When ScMoSi (Pnma) is calculated with r2SCAN meta-GGA, the ε2^inter(3 eV) is 18 and the ε2^inter(5 eV) is 8.0.

We ran r2SCAN meta-GGA on orthorhombic barium gold aluminum germanide (Ba2Au6AlGe) (Immm) and found that its ε2^inter(0.5 eV) is 53, its ε2^inter(0.75 eV) is 44, its ε2^inter(1 eV) is 26, its ε2^inter(1.25 eV) is 16, its ε2^inter(1.5 eV) is 15 and its ε2^inter(2 eV) is 10.

When hexagonal thorium copper silicide (ThCuSi) (P-6m2) is calculated with r2SCAN meta-GGA, the ε2^inter(3 eV) is 13 and the ε2^inter(5 eV) is 7.5.

We ran r2SCAN meta-GGA on Pt3Zn5 (Cmmm) and found that its ε2^inter(0.5 eV) is 68, its ε2^inter(0.75 eV) is 40, its ε2^inter(1 eV) is 27, its ε2^inter(1.25 eV) is 27, its ε2^inter(1.5 eV) is 24 and its ε2^inter(2 eV) is 13.

When cubic LaZn13 intermetallic (Fm-3c) is calculated with r2SCAN meta-GGA, the ε2^inter(3 eV) is 19 and the ε2^inter(5 eV) is 4.7.

When monoclinic Hf2AgGa3 intermetallic (Cm) is calculated with r2SCAN meta-GGA, the ε2^inter(0.5 eV) is 50, the ε2^inter(0.75 eV) is 50, the ε2^inter(1 eV) is 33, the ε2^inter(1.25 eV) is 25, the ε2^inter(1.5 eV) is 21 and the ε2^inter(2 eV) is 19.

When FeSi (Pm-3m) is calculated with r2SCAN meta-GGA, the ε2^inter(0.5 eV) is 28, the ε2^inter(0.75 eV) is 23, the ε2^inter(1 eV) is 18, the ε2^inter(1.25 eV) is 15, the ε2^inter(1.5 eV) is 14 and the ε2^inter(2 eV) is 16.

When orthorhombic CaCu2Al10 intermetallic (Fmmm) is calculated with r2SCAN meta-GGA, the ε2^inter(3 eV) is 13 and the ε2^inter(5 eV) is 3.7.

We ran r2SCAN meta-GGA on Sc2ZrIr3 (Cmmm) and found that its ε2^inter(0.5 eV) is 37, its ε2^inter(0.75 eV) is 32, its ε2^inter(1 eV) is 27, its ε2^inter(1.25 eV) is 30, its ε2^inter(1.5 eV) is 29 and its ε2^inter(2 eV) is 15.

When ScMgAg (P-62m) is calculated with r2SCAN meta-GGA, the ε2^inter(0.5 eV) is 76, the ε2^inter(0.75 eV) is 41, the ε2^inter(1 eV) is 28, the ε2^inter(1.25 eV) is 30, the ε2^inter(1.5 eV) is 23 and the ε2^inter(2 eV) is 12.

When cubic NbFe4Zn intermetallic (F-43m) is calculated with r2SCAN meta-GGA, the ε2^inter(0.5 eV) is 66, the ε2^inter(0.75 eV) is 71, the ε2^inter(1 eV) is 51, the ε2^inter(1.25 eV) is 34, the ε2^inter(1.5 eV) is 38 and the ε2^inter(2 eV) is 27.

We ran r2SCAN meta-GGA on orthorhombic scandium aluminum boride (Sc3AlB4) (Pmmm) and found that its ε2^inter(3 eV) is 12 and its ε2^inter(5 eV) is 8.8.